Computed values

YCoGa5 (P4/mmm), at p = 6 GPa / PET-MAD-S 1.6 (machine-learned potential) (remark: without LO-TO splitting) / top zone-centre optical mode 282 cm^-1
La2Ag4AlGa (R-3m), keeping the La2Ag4PbGa lattice / LDA / D(E) averaged from about 0.2 eV below to about 0.2 eV above E_F 0.436 states/eV per atom
B6N5P (R3), (0001) plane strained biaxially by -3.6% / PBE / calculated bandgap 3.17 eV
Nb2TiVO8 (Cm), (001) plane strained biaxially by -0.8% / PBEsol / magnetic moment per atom 0.17 Bohr magnetons per atom
Hf2Nb3C2N3 (C2/m) / PBE (remark: doubtful: it includes the strain energy of another functional's geometry) / ΔH_f -1.19 eV per atom
TiS2 (P-3m1) / GFN1-xTB (tight binding) (remark: doubtful: it relaxed to a cell whose proportions differ from the given one's by over 8%) / D(E) averaged from about 0.2 eV below to about 0.2 eV above E_F 0.361 states/eV per atom / average Fermi velocity 0.994 10⁵ m/s / G_Hill 15.53 GPa / E_VRH 41.99 GPa / energy difference ΔE with respect to the Fd-3m phase -43.06 meV per atom / Poisson's ratio (Hill) 0.352
CuIn2 (Amm2) / PBE / V/N 23.1 Å3/atom
Bi2Sb2SeTe5 (Cm) / r2SCAN / calculated bandgap 0.00 eV
GeSc2Se4, sheet, -1.5% biaxial strain in its plane / vdW-DF-C09 (remark: doubtful) / electron affinity (EA) 5.01 eV
NaCuGa2O4 (P-6m2) / PBEsol / ΔH_f -1.49 eV per atom
Hf2ZrSiO8 (Pmm2) / MACE-MPA-0 (machine-learned potential) / ΔH_f -3.13 eV per atom
S (Pbam), +2% uniaxial strain along [001], other dimensions held / LDA (remark: doubtful) / strain energy 5.941 meV per atom